Simulation summary

At the DFT-r2SCAN level, SiSe2F5 [C2/m, monoclinic] (remark: doubtful: it includes the strain energy of another functional's geometry) shows a ΔEf of -2.33 eV atom⁻¹.
At the DFT-r2SCAN level, InHCl [I4/mmm, tetragonal] (at 4 GPa) shows a lowest q = 0 optical phonon frequency ν_opt (minus sign if imaginary) of 35.90 cm^-1.
According to DFT-PBEsol, K2CaPbO4 [P2/m, monoclinic] has a calculated band gap Eg of 1.20 eV.
According to GFN1-xTB (tight binding), In5AlP4As2 [P3m1] has a C44 of 16.62 GPa, a Poisson's ratio from the Hill-averaged bulk and shear moduli of 0.346, a theoretical Vickers hardness (Hv, empirical model) of 3.297 GPa, a longitudinal sound velocity vl (polycrystalline) of 4.453 km s⁻¹, a polycrystalline transverse sound velocity of 2.158 km s⁻¹ and an elastic-constant Debye temperature TD of 244.3 K.
At the rev-vdW-DF2 level, Ca3SeTe2 [Immm] shows a polycrystalline transverse sound velocity of 2.682 km s⁻¹ and an elastic-constant Debye temperature TD of 284.1 K.
According to PET-OMat-S+D3(BJ) (machine-learned potential), HfSnPtSe6 [R3, rhombohedral] (-1.2% biaxial strain in the (0001) plane) has a lowest q = 0 optical phonon frequency ν_opt (minus sign if imaginary) of 24.80 cm^-1.
At the DFT-r2SCAN level, Ta4Pt [Fmmm, orthorhombic] shows a mean atomic volume of 17.4 A^3/atom.
At the r2SCAN+rVV10 level, Sc2In3N5 [Imm2, orthorhombic] shows a calculated band gap Eg of 1.29 eV.
At the DSH+SOC level, AlSnO3 [P-31m, trigonal] shows a calculated min. direct gap of 4.743 eV.
According to DFT-HSE06, ZrW2S2Se4 [C2, monoclinic] has a calculated band gap Eg of 0.00 eV.
According to DFT (LDA), Cd3PI3 [Pm] has a calculated band gap Eg of 1.31 eV.
According to r2SCAN+rVV10, MnSeF [P3m1] (+0.75% shear strain between [11-20] and [1-100]) has a lowest q = 0 optical phonon frequency ν_opt (minus sign if imaginary) of 149.4 cm^-1.
At the DFT-r2SCAN level, CaMg5As4 [P-3m1, trigonal] shows a calculated band gap Eg of 1.49 eV.
According to PET-OMAD-S (machine-learned potential), Ga4PBi2Sb [R3m, rhombohedral] has a Hill-averaged shear modulus GH of 21.87 GPa, an E_Hill of 56.96 GPa, a C11 of 78.74 GPa, a C12 of 33.77 GPa, a C13 of 27.89 GPa and a C33 of 95.33 GPa.
At the PET-OMAD-S (machine-learned potential) level, V5Ru [Cmmm, orthorhombic] (-1.5% biaxial strain in the (100) plane) shows a lowest q = 0 optical phonon frequency ν_opt (minus sign if imaginary) of 215.8 cm^-1.
According to PET-MAD-S 1.6 (machine-learned potential), Sr4SbTe2Cl [I4/mmm, tetragonal] has a mean atomic volume of 36.3 A^3/atom.